Computed values

* (Er, F) co-doped rutile TiO$_2$ with 1 Er replacing Ti and 1 F replacing O in 8 formula units, lowest arrangement found, stress-free, space group Cm: r2SCAN+rVV10 (remark: not checked against measurements) mean bond distance around Ti 1.938 Å, min. Ti bond length 1.783 Å, effective co-ordination number of titanium 5.5, Δr$_{max}$(Ti) from the ideal site 0.21 Å, mean bond distance around Er 2.178 Å, min. Er bond length 2.137 Å
* gas-phase dissociative electron attachment e⁻ + InMe2(NEtMe) → InMe(NEtMe)⁻ + CH3: ωB97M-V//ωB97X-D3(BJ) (remark: not checked against measurements) thermochemical onset at 0 K 1.15 eV
* β-Si3N4(0001) with 6.0 NH2 and 6.0 NH per nm², etch step (*N)2(*NH)Si(NH2) + FNO(g) → (*N)2(*NH)SiF + NH2(NO)(g) (FNO replacing NH2), 1.50 nm² cell: transition-state theory on HSE06-D3(BJ)//r2SCAN+rVV10 (remark: r2SCAN+rVV10 missed its lab check on barriers; a lower path may exist) log10 of the rate per empty site in s⁻¹ for gas-phase reactant at 1 Torr crossing the barrier at 25 °C -9.6, log10 of the rate per empty site in s⁻¹ for gas-phase reactant at 1 Torr crossing the barrier at 250 °C -5.3, log10 of the rate per empty site in s⁻¹ for gas-phase reactant at 1 Torr crossing the barrier at 600 °C -2.9, log10 of the surface reaction rate constant in s⁻¹ at 25 °C, from the adsorbed state -0.6, log10 of the surface reaction rate constant in s⁻¹ at 250 °C, from the adsorbed state 4.5
* gas-phase reaction InH3 + NH3 → InH2(NH2) + H2: transition-state theory on PBE0-D3(BJ) (remark: not checked against measurements; the barrier from the reactants' complex may be much higher) decadic logarithm of the rate per molecule (s⁻¹) at T = 200 °C with 100 Pa of the co-reactant -4.0, decadic logarithm of the rate per molecule (s⁻¹) at T = 300 °C with 100 Pa of the co-reactant -2.6, decadic logarithm of the rate per molecule (s⁻¹) at T = 400 °C with 100 Pa of the co-reactant -1.7
* a-Ta2O5 slab with 4.7 OH per nm² following Mo(CO)6 → Mo(CO)5(ads) + CO(g), reaction Mo(CO)5* + H2 → Mo(CO)4(H2)* + CO, 1.27 nm² cell: optB88-vdW//r2SCAN+rVV10 (remark: not checked against measurements; one patch of a glass that a learned potential made; the reference surface relaxed to a lower form; the slab has a lower form) E(adsorbed products) − E(separated reactants) 0.65 eV, ΔE$_r$ for non-interacting reactants going to non-interacting products 0.91 eV, energy cost of desorbing the volatile by-product 0.26 eV
* C at the asymmetric 33.6° grain boundary (-2 -13 5)/(-3 -3 2) (Σ33) in bcc Mo, lowest arrangement found, 5.73 solute atoms per nm²: r2SCAN + Landauer transport (remark: this method missed its lab check on pure metals' clean boundaries; a lower structure may exist) solute-induced increase in specific grain boundary resistance 0.219 fΩ m², area-normalized resistance 1.06 fΩ m², mean electron reflectivity seen from the ($\bar{2}$ $\bar{1}$3 5) grain 56.5 %, mean electron reflectivity seen from the ($\bar{3}$ $\bar{3}$ 2) grain 55.9 %, ballistic Landauer conductance per unit area 0.5317 ×10¹⁵ S/m²
* α-GaN, magnesium replacing gallium (MgGa), charge 0, spin 1/2, about C1 symmetry, nucleus: Mg with 4 N at 2.03 to 2.05 Å, part of the defect, 2.05 Å from the atom with the most spin: HSE (remark: may not be the lowest state of this charge; the cell is far too small for this state; the isotropic part lacks core polarization) principal value of A(²⁵Mg) with the lowest magnitude 1.90 MHz, principal value of A(²⁵Mg) with the second-largest magnitude 2.44 MHz, principal value of A(²⁵Mg) with the greatest magnitude 2.46 MHz
* reaction [TaO(OH)$_3$(H$_2$O)$_2$] + C$_2$H$_8$O$_7$P$_2$ ⇌ [Ta(C$_2$H$_6$O$_7$P$_2$)(OH)$_3$(H$_2$O)] + 2 H$_2$O in aqueous solution, ligand, in any protonation state: 1-hydroxyethane-1,1-diphosphonate: PBE0-D3(BJ)/SMD//B3LYP-D4 with no outer waters (remark: not checked against measurements, and ωB97M-V/SMD's mean absolute error on binding constants is 8.1 log units) log K at 25 °C 17.3
* 4H-SiC (P63mc), interstitial C next to interstitial N, 4H polytype, charge 0, spin 1/2, about C1 symmetry, nucleus: C with 4 Si at 1.82 to 1.91 Å, 2.83 Å from the atom with the most spin: r2SCAN on HSE06 geometries (remark: this charge is never the stable one) atomic spin population (Voronoi partitioning) 0.037 electrons
* amorphous SiO$_2$ surface at a coverage of 4.1 Si-CH$_3$ groups per nm², C atom (bonded to 3 H and Al; one of 2 alike) of intact adsorbed AlMe2Cl, coverage 0.69 per nm²: r2SCAN ΔSCF on r2SCAN+rVV10 geometries (remark: its lab check passed, but had no case like this; one small patch, and a learned potential made the glass) binding energy E$_b$ of the carbon 1s level with respect to the vacuum level of the surface without adsorbates (calibrated to one measured line) 287.83 eV
* gas-phase ion-pair formation e⁻ + Sn(OtBu) → Sn⁻ + OtBu⁺ (rearranged) + e⁻: PBE0-D3(BJ)//ωB97X-D3(BJ) (remark: not checked against measurements) thermochemical onset at 0 K 7.78 eV
* perovskite-type CaTiO$_3$, (001) film at +3% biaxial strain, space group Pmn21, pseudocubic axes a ≤ b, single domain at 0 K and fixed strain: DFT-LDA (remark: the same calculation in r2SCAN+rVV10 missed its lab check; the cell is polar, so this may be a frozen ferroelectric's response; r2SCAN+rVV10 overestimates undoped CaTiO3's permittivity) min. principal dielectric constant (static) 44.6, intermediate principal value of the static permittivity tensor 54.2, largest principal static dielectric constant 60.0